Calculated properties

crystal, space group, functional, density [g/cm³], E_hull (compound itself excluded from the hull) [meV atom⁻¹], DOS(E_F) [per eV per atom]
Sc₆MnNi, Imm2, r²SCAN, 3.83, 28, 0.84